r²SCAN predicts that the (001) facet of monoclinic AuGaSe2 (C2, no. 5) (remark: may be polar) has an E_surf of 0.86 J/m^2.
r2SCANh gives NaAgF4 (I4/mcm) (species: F2, floor: F2 1.2) a reaction energy for F2 evolution of 2.49 eV per molecule and a relative mass loss Δm/m0 for the first F2 release step of 9.2 %.
r²SCAN gives rhombohedral Ti3Mn2N (R32, no. 155) a site magnetic moment (max.) of 3.23 μB, a net magnetization of 0.00 T, a magnitude of the spin polarisation P at the Fermi energy of 0.00 % and an energy by which FM order is favored over the best competing order of -106 meV per magnetic atom.
r²SCAN gives tetragonal AgGa3As2Se2 (P-4m2, no. 115) a heat of formation of -0.48 eV atom⁻¹.
r²SCAN gives Al3O4 (C2/m) a crystallographic density Dx of 3.47 g/cc, an energy relative to competing phases of 76 meV/atom, a crystal binding energy relative to isolated atoms of 6.24 eV atom⁻¹ and an electronic DOS g(EF) of 0.02 per eV per atom.
r2SCAN+rVV10 predicts that the (211) surface of Fr4SrCdTe4 (I222) has an E_surf of 0.29 J/m^2.
r²SCAN gives tetragonal RuSiO4 (I41md, no. 109) a B0 of 283 GPa.
r2SCAN+rVV10 predicts that Zn3AlAs3 (I-4m2) has a heat of formation of -0.30 eV atom⁻¹.
r2SCAN+rVV10 gives monoclinic TiGeNbTe4 (P21/c, no. 14) a crystallographic density Dx of 6.50 g/cc, an energy relative to competing phases of 42 meV/atom and a crystal binding energy relative to isolated atoms of 4.27 eV atom⁻¹.
r2SCAN+U predicts that orthorhombic TiTaO4 (Pmma, no. 51) has a mean atomic volume of 12.6 Å³/atom.
r²SCAN gives monoclinic MgTaO (P21/m, no. 11) a heat of formation of -1.93 eV atom⁻¹.
r²SCAN predicts that tetragonal BaFe2Ge2 (I4/mmm, no. 139) has a magnetic moment per atom of 0.00 μ_B/atom.
r²SCAN predicts that the (131) facet of orthorhombic CoPd5Ge2Si (Amm2, no. 38) has an E_surf of 1.33 J/m^2.
r2SCAN+rVV10 gives CdIn2SnSb4 (P2221) a heat of formation of -0.12 eV atom⁻¹.
HSE06 predicts that monoclinic Ca2NbMoO6 (P21/c, no. 14) has a mean atomic volume of 12.1 Å³/atom.
r2SCAN+rVV10 gives monoclinic Ir2AsO5 (P21/c, no. 14) a mean atomic volume of 10.4 Å³/atom.
r2SCAN+rVV10 gives trigonal PdCrSe3 (P-31m, no. 162) a crystallographic density Dx of 6.68 g/cc, an energy relative to competing phases of 49 meV/atom, a crystal binding energy relative to isolated atoms of 3.80 eV atom⁻¹ and an electronic DOS g(EF) of 0.33 per eV per atom.
r²SCAN gives tetragonal Mg2CoRh5B2 (P4/mbm, no. 127) a crystallographic density Dx of 8.50 g/cc, an energy relative to competing phases of -45 meV/atom, a crystal binding energy relative to isolated atoms of 5.29 eV atom⁻¹ and an electronic DOS g(EF) of 0.43 per eV per atom.
r²SCAN gives monoclinic ZrTa5C2 (P21/m, no. 11) a magnetic moment per atom of 0.00 μ_B/atom.
r2SCAN+rVV10 predicts that Ga5BiP4 (Pca21) has a magnetic moment per atom of 0.00 μ_B/atom.
HSE06 predicts that trigonal Mn2TcO6 (P-31m, no. 162) has a site magnetic moment (max.) of 2.53 μB, a net magnetization of 0.00 T and an energy by which FM order is favored over the best competing order of -43 meV per magnetic atom.
r²SCAN gives tetragonal FeInReO6 (P-421m, no. 113) (remark: not an altermagnet) a current spin polarization along the optimal direction of 0.00 %, a maximum altermagnetic spin splitting of 0.00 eV and an average altermagnetic spin splitting of 0.000 eV.
r²SCAN predicts that orthorhombic Ti2NbC3 (Pnma, no. 62) has a magnetic moment per atom of 0.00 μ_B/atom.
r²SCAN gives orthorhombic K2PtAs2 (Cmcm, no. 63) a heat of formation of -0.62 eV atom⁻¹.